Relaxed structures from a DFT study of Zn on Al's site at the P core of the 30° Shockley partial in AlP (F-43m)

They can include metastable forms and reference structures, such as a clean host or a free molecule. Learned potentials proposed many of the starting structures, and made any amorphous part.

The defect in the dipole's cell (Al287P288Zn, charge +1), relaxed in r2SCAN:
576
Lattice="20.7067 -18.9869 0.9243 19.6401 18.9869 -0.847 0 0 15.4947" pbc="T T T"
P 12.066 9.079 -0.363
Al 14.317 9.859 -0.251
Al 27.741 9.878 -0.305
P 16.598 5.919 -0.198
P 23.319 5.915 -0.165
Al 18.835 6.7 -0.165
Al 25.541 6.711 -0.217
P 18.815 9.072 -0.184
P 25.519 9.074 -0.226
Al 21.051 9.859 -0.178
P 14.344 12.242 -0.235
Al 16.597 13.023 -0.16
Al 23.288 13.02 -0.176
P 21.156 2.753 -0.081
Al 16.653 3.548 -0.129
Al 23.376 3.548 -0.102
P 21.056 12.229 -0.148
P 16.659 15.4 -0.081
P 23.311 15.389 -0.106
Al 18.914 16.204 -0.055
Al 14.664 0.385 0.036
Al 21.275 0.385 0.041
P 12.523 -0.44 0.142
P 19.053 -0.401 0.054
P 16.959 -3.554 0.198
Al 19.185 -2.767 0.165
Al 25.944 -2.772 0.233
Al 12.557 -2.783 0.271
P 28.293 -6.71 0.375
Al 10.362 -6.063 0.449
P 30.557 -3.481 0.375
Al 30.538 -5.89 0.464
P 10.402 -3.747 0.455
P 8.104 -6.76 0.57
Al 5.89 -2.789 0.682
Al 32.832 -2.76 0.771
P 5.921 -0.41 0.808
Al 3.773 0.427 0.911
P 39.795 -0.406 1.007
P 33.033 -0.382 1.119
Al 37.582 0.4 1.058
P 4.087 2.782 1.153
Al 6.373 3.539 1.223
P 6.421 5.918 1.323
Al 33.344 3.643 1.401
P 33.358 5.992 1.447
Al 8.686 6.676 1.5
P 9.275 -0.58 1.622
P 11.018 2.711 1.592
P 31.107 2.936 1.597
P 13.217 5.915 1.646
Al 28.878 6.77 1.601
P 28.872 9.121 1.616
Al 10.941 9.884 1.553
Al 13.229 3.53 1.714
P 26.671 5.934 1.714
Al 15.457 6.701 1.725
P 15.449 9.079 1.697
Al 24.4 9.86 1.719
P 24.397 12.225 1.745
P 17.793 2.758 1.829
P 24.505 2.757 1.839
Al 20.022 3.544 1.844
Al 26.709 3.57 1.776
P 19.964 5.913 1.78
Al 22.194 6.702 1.772
P 22.17 9.07 1.756
Al 17.692 9.861 1.75
P 17.71 12.236 1.779
Al 19.952 13.026 1.797
P 29.05 -0.41 1.949
P 20.003 15.4 1.875
Al 22.244 16.205 1.856
P 15.714 -0.396 2.034
P 22.425 -0.409 1.982
Zn 11.377 0.387 2.021
Al 17.929 0.391 1.99
Al 24.637 0.391 1.961
Al 31.109 0.65 1.972
P 18.092 -16.215 2.11
Al 20.333 -15.415 2.077
P 20.327 -3.56 2.109
Al 15.84 -2.76 2.137
Al 22.558 -2.777 2.116
P 20.393 -13.044 2.159
Al 22.639 -12.257 2.17
Al 15.951 -12.223 2.216
P 15.945 -9.863 2.245
P 22.657 -9.882 2.201
Al 18.179 -9.078 2.202
Al 24.903 -9.102 2.245
P 18.152 -6.712 2.189
P 24.894 -6.724 2.22
Al 20.386 -5.928 2.174
P 13.627 -3.564 2.234
P 27.101 -3.558 2.204
Al 13.675 -5.926 2.269
Al 27.138 -5.938 2.29
Al 9.224 -2.861 2.294
Al 29.343 -2.764 2.256
P 29.407 -9.914 2.383
Al 11.47 -9.096 2.374
P 11.456 -6.742 2.408
P 31.667 -6.704 2.428
Al 6.983 -5.975 2.518
Al 33.928 -5.953 2.619
P 7.001 -3.619 2.567
Al 7.273 0.376 2.6
P 33.983 -3.57 2.695
Al 36.258 -2.792 2.788
P 2.742 -0.406 2.859
Al 0.535 0.403 2.908
P 36.463 -0.419 2.979
Al 34.274 0.399 3.045
P 7.546 2.707 3.141
P 34.407 2.773 3.299
Al 32.245 6.763 3.405
Al 9.841 3.449 3.45
Al 29.996 3.704 3.549
P 9.815 5.856 3.466
P 29.997 6.038 3.532
P 12.065 9.075 3.512
Al 12.06 6.68 3.558
P 25.526 9.084 3.646
Al 14.315 9.859 3.623
Al 27.751 9.889 3.567
P 14.338 12.244 3.643
P 14.396 2.747 3.689
P 27.837 2.774 3.708
Al 16.637 3.535 3.745
P 16.592 5.91 3.675
P 23.325 5.918 3.708
Al 18.83 6.697 3.709
Al 25.546 6.72 3.655
P 18.816 9.072 3.689
Al 21.053 9.862 3.696
P 21.067 12.236 3.724
Al 16.591 13.021 3.717
Al 23.303 13.032 3.696
P 21.161 2.755 3.79
Al 23.379 3.551 3.769
P 16.645 15.398 3.801
P 23.359 15.407 3.766
Al 18.898 16.2 3.822
P 19.09 -0.404 3.919
P 25.739 -0.414 3.928
Al 14.505 0.38 3.941
Al 21.302 0.388 3.909
Al 27.928 0.403 3.877
P 21.431 -16.212 4.009
Al 23.686 -15.417 4.021
Al 19.199 -2.77 4.038
Al 16.998 -15.408 4.062
P 17.045 -13.038 4.139
P 23.752 -13.044 4.11
Al 19.283 -12.246 4.104
P 19.292 -9.875 4.136
Al 21.532 -9.09 4.134
P 21.513 -6.719 4.118
Al 17.032 -5.926 4.128
Al 23.753 -5.94 4.144
P 16.978 -3.561 4.067
P 23.699 -3.568 4.073
Al 25.934 -2.779 4.111
P 12.28 -0.417 4.064
Al 26.007 -12.266 4.174
P 26.034 -9.884 4.194
Al 14.831 -9.08 4.194
P 14.807 -6.721 4.188
P 28.295 -6.707 4.249
P 30.568 -3.482 4.246
Al 12.495 -2.75 4.166
P 12.604 -9.877 4.28
Al 28.285 -9.102 4.297
Al 10.307 -5.902 4.327
Al 30.541 -5.892 4.337
P 10.258 -3.507 4.334
P 8.098 -6.737 4.443
Al 5.965 -2.789 4.544
Al 32.855 -2.781 4.629
P 6.229 -0.415 4.629
Al 3.969 0.392 4.757
P 39.745 -0.41 4.895
P 33.144 -0.418 4.974
Al 37.542 0.403 4.952
Al 31.084 0.651 4.961
P 4.12 2.763 5.018
Al 6.392 3.531 5.07
P 6.429 5.912 5.186
Al 33.356 3.642 5.259
P 33.361 5.991 5.323
P 31.129 2.92 5.449
Al 8.687 6.679 5.365
Al 10.941 9.885 5.426
P 10.984 2.676 5.5
P 13.201 5.894 5.523
Al 28.875 6.775 5.487
P 28.87 9.124 5.492
Al 13.239 3.509 5.597
Al 26.705 3.573 5.636
P 26.668 5.937 5.587
Al 15.449 6.688 5.596
Al 22.195 6.702 5.643
P 15.444 9.068 5.569
P 22.17 9.07 5.629
Al 17.689 9.854 5.622
Al 24.4 9.858 5.592
P 17.711 12.231 5.65
P 24.394 12.222 5.623
P 17.798 2.758 5.697
P 24.501 2.757 5.713
Al 20.027 3.545 5.714
P 19.966 5.914 5.651
Al 19.953 13.024 5.667
P 20.008 15.399 5.74
Al 22.249 16.209 5.715
P 15.745 -0.405 5.843
P 29.153 -0.374 5.807
Al 17.953 0.392 5.832
P 22.414 -0.41 5.869
Al 24.623 0.391 5.851
P 18.082 -16.214 5.987
Al 20.325 -15.412 5.954
P 20.39 -13.041 6.034
Al 22.634 -12.249 6.045
P 20.326 -3.561 5.989
Al 15.849 -2.769 5.994
Al 22.556 -2.777 5.993
Al 15.953 -12.223 6.09
P 15.945 -9.862 6.124
P 22.657 -9.876 6.074
Al 18.179 -9.079 6.078
Al 24.904 -9.096 6.121
P 18.152 -6.712 6.068
P 24.899 -6.718 6.094
Al 13.682 -5.945 6.128
Al 20.385 -5.929 6.05
P 13.639 -3.587 6.069
P 27.115 -3.546 6.075
Al 29.359 -2.739 6.12
Al 11.265 0.36 6.057
Al 11.47 -9.101 6.215
P 11.457 -6.748 6.211
Al 27.144 -5.93 6.163
P 29.408 -9.913 6.256
P 31.666 -6.703 6.304
Al 6.981 -5.985 6.401
Al 9.206 -2.889 6.397
Al 33.925 -5.947 6.498
P 6.98 -3.628 6.479
P 33.971 -3.56 6.584
Al 36.245 -2.783 6.669
P 2.771 -0.399 6.661
Al 0.557 0.403 6.738
Al 7.128 0.41 6.704
P 36.407 -0.405 6.877
Al 34.208 0.44 6.962
P 7.506 2.749 7.037
P 9.218 -0.583 7.083
P 34.396 2.797 7.181
P 9.81 5.864 7.338
Al 32.239 6.773 7.278
Al 9.809 3.469 7.36
Al 29.994 3.646 7.407
P 30.006 5.997 7.4
Al 12.059 6.683 7.435
P 12.065 9.076 7.385
Al 27.741 9.877 7.442
P 16.597 5.92 7.548
Al 25.541 6.711 7.53
P 25.519 9.075 7.521
Al 14.317 9.857 7.495
P 14.344 12.24 7.513
P 14.428 2.753 7.565
P 27.822 2.788 7.576
Al 16.661 3.55 7.616
Al 23.376 3.549 7.644
P 23.319 5.915 7.583
Al 18.836 6.701 7.581
P 18.815 9.072 7.563
Al 21.051 9.859 7.57
P 21.056 12.23 7.599
Al 16.596 13.022 7.587
Al 23.288 13.019 7.571
P 23.31 15.389 7.642
Al 27.984 0.436 7.713
P 21.157 2.753 7.665
P 16.659 15.4 7.666
Al 18.914 16.203 7.692
P 19.058 -0.401 7.801
P 25.785 -0.403 7.788
Al 14.696 0.396 7.789
Al 21.279 0.386 7.788
P 21.44 -16.212 7.874
Al 16.996 -15.406 7.941
Al 23.695 -15.419 7.881
P 16.964 -3.557 7.944
P 23.708 -3.562 7.945
Al 19.189 -2.768 7.913
P 12.535 -0.446 7.893
P 17.046 -13.037 8.014
P 23.755 -13.046 7.975
Al 26.011 -12.275 8.042
Al 19.284 -12.246 7.979
P 19.295 -9.876 8.01
Al 21.534 -9.089 8.009
P 21.518 -6.718 7.992
Al 17.024 -5.924 8.003
Al 23.758 -5.936 8.017
Al 12.562 -2.817 8.024
Al 25.944 -2.772 7.979
P 26.035 -9.891 8.066
Al 14.822 -9.078 8.07
P 14.794 -6.716 8.068
P 28.293 -6.71 8.123
P 30.557 -3.481 8.123
P 12.585 -9.855 8.154
Al 28.284 -9.105 8.17
Al 10.363 -6.072 8.194
Al 30.537 -5.891 8.211
P 10.399 -3.751 8.2
P 8.104 -6.759 8.317
Al 5.889 -2.794 8.425
Al 32.832 -2.76 8.518
P 5.935 -0.412 8.555
Al 3.779 0.425 8.659
P 39.796 -0.406 8.753
Al 37.582 0.4 8.805
P 33.032 -0.382 8.867
P 4.089 2.781 8.901
Al 6.371 3.544 8.968
Al 33.343 3.643 9.148
P 6.42 5.919 9.071
P 33.358 5.992 9.194
Al 8.684 6.674 9.247
P 31.107 2.936 9.344
Al 28.879 6.77 9.348
Al 10.941 9.882 9.301
P 9.255 -0.594 9.36
P 11.027 2.711 9.356
P 13.213 5.913 9.395
P 15.447 9.076 9.445
P 28.872 9.121 9.363
Al 13.268 3.537 9.469
Al 26.71 3.571 9.523
P 19.964 5.914 9.527
P 26.671 5.935 9.461
Al 15.459 6.699 9.472
Al 22.195 6.703 9.519
P 22.171 9.071 9.504
Al 17.692 9.859 9.498
Al 24.401 9.861 9.466
P 17.709 12.235 9.526
P 24.398 12.227 9.493
Al 19.951 13.025 9.545
P 17.796 2.758 9.576
P 24.505 2.757 9.587
Al 20.026 3.545 9.591
P 20.002 15.4 9.622
Al 22.243 16.205 9.604
P 22.428 -0.409 9.73
P 29.05 -0.41 9.697
Al 11.363 0.381 9.741
Al 17.944 0.392 9.738
Al 24.639 0.391 9.708
Al 31.108 0.65 9.721
Al 20.334 -15.415 9.824
P 15.726 -0.399 9.783
P 18.092 -16.216 9.857
P 20.393 -13.044 9.907
Al 22.638 -12.256 9.917
P 22.656 -9.882 9.948
Al 18.18 -9.08 9.949
P 18.155 -6.714 9.936
Al 20.387 -5.929 9.921
P 20.33 -3.561 9.856
Al 15.852 -2.767 9.885
Al 22.56 -2.777 9.863
Al 15.952 -12.225 9.964
P 15.946 -9.865 9.993
Al 24.902 -9.101 9.992
P 24.894 -6.723 9.968
Al 13.679 -5.938 10.018
Al 27.137 -5.937 10.037
P 13.636 -3.571 9.985
P 27.1 -3.557 9.952
Al 29.343 -2.764 10.003
P 29.407 -9.917 10.13
Al 11.471 -9.098 10.122
Al 9.231 -2.896 10.053
P 11.457 -6.743 10.156
P 31.667 -6.706 10.176
Al 6.986 -5.976 10.265
P 7.001 -3.614 10.315
Al 33.928 -5.954 10.366
P 33.982 -3.57 10.442
Al 7.245 0.392 10.369
Al 36.257 -2.793 10.535
P 2.743 -0.406 10.605
P 36.462 -0.419 10.725
Al 0.535 0.403 10.654
Al 34.274 0.399 10.791
P 7.545 2.715 10.891
P 34.407 2.773 11.046
Al 9.833 3.451 11.238
P 9.817 5.852 11.211
Al 32.245 6.763 11.152
Al 29.996 3.704 11.296
P 29.997 6.038 11.279
Al 12.063 6.68 11.313
P 12.065 9.074 11.259
Al 27.751 9.89 11.315
P 14.404 2.75 11.447
P 16.592 5.911 11.424
Al 25.547 6.721 11.402
P 18.816 9.072 11.437
P 25.526 9.085 11.394
Al 14.315 9.858 11.372
Al 21.053 9.862 11.443
P 14.338 12.243 11.39
Al 23.303 13.031 11.445
P 21.163 2.755 11.538
P 27.837 2.775 11.456
Al 16.649 3.538 11.496
Al 23.38 3.551 11.517
P 23.325 5.919 11.455
Al 18.832 6.698 11.457
P 21.067 12.236 11.472
Al 16.591 13.021 11.465
P 16.645 15.398 11.548
P 23.358 15.407 11.513
Al 27.929 0.403 11.625
Al 18.897 16.199 11.57
P 19.096 -0.404 11.668
P 25.739 -0.413 11.676
Al 14.534 0.387 11.687
Al 21.307 0.389 11.657
P 21.431 -16.211 11.756
Al 16.998 -15.408 11.81
Al 23.685 -15.417 11.769
P 16.983 -3.564 11.816
P 23.7 -3.567 11.821
Al 19.203 -2.771 11.786
P 12.275 -0.406 11.804
P 17.045 -13.038 11.887
P 23.751 -13.044 11.857
Al 26.005 -12.265 11.923
Al 19.283 -12.246 11.852
P 19.292 -9.875 11.884
P 26.033 -9.884 11.941
Al 14.832 -9.084 11.941
Al 21.532 -9.09 11.882
P 14.81 -6.726 11.936
P 21.513 -6.719 11.866
Al 17.035 -5.929 11.875
Al 23.754 -5.94 11.892
Al 12.495 -2.768 11.907
Al 25.934 -2.779 11.859
P 12.604 -9.878 12.028
Al 28.284 -9.101 12.043
P 28.294 -6.707 11.995
P 30.568 -3.482 11.993
Al 10.309 -5.908 12.078
Al 30.541 -5.892 12.084
P 10.258 -3.508 12.092
P 8.098 -6.736 12.191
Al 5.963 -2.789 12.297
Al 32.855 -2.781 12.376
P 6.222 -0.414 12.385
Al 3.962 0.393 12.507
P 39.743 -0.41 12.64
P 33.145 -0.418 12.721
Al 37.541 0.403 12.698
Al 31.085 0.651 12.708
P 4.119 2.763 12.765
Al 6.39 3.533 12.831
P 6.428 5.914 12.932
Al 33.356 3.642 13.007
P 33.361 5.991 13.071
Al 8.687 6.681 13.114
P 31.129 2.92 13.197
Al 28.875 6.775 13.234
P 28.87 9.124 13.24
Al 10.941 9.886 13.174
P 10.981 2.679 13.26
P 13.201 5.894 13.274
P 26.668 5.937 13.334
Al 15.45 6.688 13.348
P 15.444 9.068 13.317
Al 24.399 9.857 13.34
P 17.8 2.759 13.448
Al 13.239 3.51 13.36
Al 26.705 3.573 13.383
P 19.966 5.914 13.399
Al 22.196 6.702 13.391
P 22.17 9.07 13.377
Al 17.689 9.854 13.37
P 17.71 12.231 13.397
P 24.393 12.221 13.371
Al 19.953 13.024 13.415
P 24.501 2.757 13.461
Al 20.028 3.545 13.463
P 20.007 15.399 13.487
Al 22.247 16.209 13.464
P 15.746 -0.405 13.589
P 22.415 -0.41 13.618
P 29.154 -0.374 13.554
Al 17.953 0.392 13.577
Al 24.623 0.391 13.6
P 18.082 -16.214 13.734
Al 20.325 -15.412 13.701
P 20.327 -3.561 13.738
Al 15.847 -2.77 13.739
Al 22.556 -2.777 13.741
P 20.39 -13.041 13.781
Al 15.954 -12.223 13.839
Al 22.634 -12.249 13.793
P 22.657 -9.876 13.822
Al 18.179 -9.078 13.827
P 18.152 -6.712 13.817
P 24.899 -6.718 13.842
Al 20.385 -5.929 13.798
P 13.637 -3.584 13.813
P 27.115 -3.546 13.823
Al 11.246 0.364 13.846
P 15.946 -9.862 13.873
Al 24.904 -9.096 13.869
Al 13.682 -5.942 13.872
Al 27.144 -5.93 13.911
Al 29.359 -2.739 13.868
P 29.408 -9.912 13.999
Al 11.47 -9.101 13.964
P 11.459 -6.749 13.961
P 31.666 -6.702 14.051
Al 6.98 -5.985 14.152
Al 33.925 -5.946 14.246
P 6.978 -3.63 14.229
Al 9.2 -2.88 14.161
P 33.971 -3.56 14.331
Al 36.245 -2.783 14.416
P 2.764 -0.399 14.408
Al 0.553 0.404 14.484
Al 7.128 0.412 14.462
P 36.408 -0.405 14.624
Al 34.209 0.44 14.709
P 9.204 -0.587 14.846
P 7.511 2.752 14.785
P 34.396 2.797 14.929
Al 32.239 6.774 15.025
Al 9.822 3.478 15.141
P 9.807 5.875 15.08
P 30.007 5.998 15.147
Al 29.994 3.646 15.154
Al 12.058 6.686 15.188
P 14.425 2.751 15.317
P 27.823 2.788 15.324
P 25.785 -0.403 15.536
Al 27.984 0.436 15.461
P 21.438 -16.212 15.621
Al 23.693 -15.418 15.63
Al 16.996 -15.406 15.689
P 23.755 -13.045 15.722
Al 19.284 -12.245 15.727
P 21.518 -6.718 15.74
P 23.708 -3.562 15.693
P 17.046 -13.037 15.762
Al 26.012 -12.275 15.792
P 19.295 -9.875 15.758
P 26.035 -9.891 15.813
Al 14.82 -9.074 15.817
Al 21.534 -9.089 15.757
P 14.791 -6.712 15.815
Al 17.021 -5.921 15.751
Al 23.757 -5.936 15.765
P 12.585 -9.855 15.902
Al 28.285 -9.105 15.917
